First-principles data

OsRu in P$\bar{6}$m2, 3 + 3 superlattice by DFT-PBEsol → ρ × λ parallel to the c axis 4.452 10⁻¹⁶ Ω m²
PtIr in R$\bar{3}$m, 1 + 1 superlattice by LDA (VWN) → ρ × λ parallel to the c axis 3.888 10⁻¹⁶ Ω m²
γ-AlTi, 1 + 1 superlattice by vdW-DF-cx → ρ × λ parallel to the c axis 10.31 10⁻¹⁶ Ω m²
RuPd in R-3m, 1 + 1 superlattice by DFT (LDA) → ρ × λ parallel to the c axis 4.550 10⁻¹⁶ Ω m²